1. KCl3 (space group R-3m, #166): DD-r2SCANH computed band gap 5.99 eV
2. Co3Pt2PdNi6 (space group Pmm2, #25): DFT-HSE06 computed band gap 0.00 eV